gaseous W(CO)5(NMe3), name: pentacarbonyl(trimethylamine)tungsten | ωB97M-V//ωB97X-D3(BJ) | change in the cation's energy on relaxing from the neutral's geometry -0.26 eV | change in the anion's energy on relaxing from the neutral's geometry -0.33 eV